Germanium-site aluminum (AlGe) (next to 3 Ge and 1 Sn) in SnGeSi [P3m1] (substituted fraction x = 1/8) was studied in DFT (LDA), where its D(E) averaged from about 0.4 eV below to about 0.4 eV above EF equals 0.134 states/eV per atom.

Within DFT (PBEsol), tantalum-site molybdenum (MoTa) in cubic Laves phase TaBe2 (substituted fraction x = 1/8) is found to have a D(E) averaged from about 0.4 eV below to about 0.4 eV above EF of 0.601 states/eV per atom.

Within BLYP, PbSnMg4P4 [I-42m] is found to have a D(E) averaged from about 0.4 eV below to about 0.4 eV above EF of 0.410 states/eV per atom and a maximum phonon frequency at Γ (simulation cell) of 247.5 1/cm.

Within DFT (PBE), a neutral vacant antimony site (VSb) (site 1 of 2) in In3PSb2 [P3m1] (supercell of 24 atoms) is found to have a D(E) averaged from about 0.4 eV below to about 0.4 eV above EF of 0.193 states/eV per atom.

Se substituting for S (site 1 of 4) in Ta3NbS8 [Pmm2] (1 in 16) was studied in PBE+D3(BJ) (remark: doubtful), where its D(E) averaged from about 0.4 eV below to about 0.4 eV above EF equals 0.621 states/eV per atom.

titanium aluminide [Pmmm] was studied in DFT (PBE), where its D(E) averaged from about 0.4 eV below to about 0.4 eV above EF equals 0.996 states/eV per atom.

Within DFT (PBE), Si8C7Ge [Pm] is found to have a D(E) averaged from about 0.4 eV below to about 0.4 eV above EF of 0.075 states/eV per atom.

Within DFT (PBE), TiVSiGe [Pm] (under -0.8% of biaxial strain in the (010) plane (on the ordered crystal's own axes)) is found to have a D(E) averaged from about 0.4 eV below to about 0.4 eV above EF of 0.683 states/eV per atom.